r²SCAN+rVV10 shifted to the HSE06 gap run on ThCs₂I₂Br₄ in I4/mmm finished: onset of direct absorption at 1 per μm = 4.67 eV, theoretical onset above band gap = 0.19 eV, onset of direct absorption at 10 per μm = 4.81 eV, direct absorption at 589 nm = 0.00 per μm, efficiency of an ideal solar cell 0.5 μm thick by direct absorption = 0.0 %
r²SCAN+rVV10 run on NaP₂Po in P2₁/m finished: theoretical least direct gap with spin-orbit coupling = 0.71 eV